Simulation summary

When CeNp5S6 (space group No. 12) is calculated with r2SCAN, the first-neighbor distance r(Np–S) is 2.80 angstrom and the first-neighbor distance r(Ce–S) is 2.87 angstrom.